## Sn2GeSi7 in Imm2
PBEsol results
E_form: 0.10 eV per atom

## wurtzite HgS in #186
PBEsol results
remark: doubtful: it includes the strain energy of another functional's geometry
E_form: -0.22 eV per atom
experiment: HgS (phase not stated): formation enthalpy = -58.2 kJ/mol (298 K)

## Li4ZrCO6 in C2
r2SCAN results
E_form: -2.35 eV per atom

## ScInGaAlN4 in P1, P1 order with 67% unlike pairs
PBE results
E_form: -0.80 eV per atom

## HfVO4 in P-4m2
PBE results
E_form: -2.67 eV per atom

## copper indium telluride CuInTe2 in #123
LDA results
E_form: -0.02 eV per atom
experiment: CuInTe2 (I-42d): formation enthalpy = -107.1 kJ/mol, or -0.2775 eV/atom

## CGeSi14 in #111
PET-MAD-S 1.6 (machine-learned potential) results
E_form: 0.08 eV per atom

## intermetallic CoRuAl in #216
PBEsol results
E_form: 0.25 eV per atom

## HInO2 in #58
LDA results
E_form: -1.76 eV per atom

## AuGaSeTe in #160
PBEsol results
E_form: -0.17 eV per atom

## cadmium tin copper sulfide CdSnCu2S4 in #5
revPBE results
remark: doubtful: it includes the strain energy of another functional's geometry
E_form: -0.18 eV per atom

## ordered Nb0.5Ta0.5 in #65
PBE results
E_form: 0.00 eV per atom